{"compound": "double perovskite Sr2InTaO6", "method": "r²SCAN", "shear modulus [GPa]": 80, "Young's modulus [GPa]": 206}
{"compound": "NiIr3Si2", "space_group": "P-3m1", "method": "r²SCAN", "formation energy [eV/atom]": -0.43}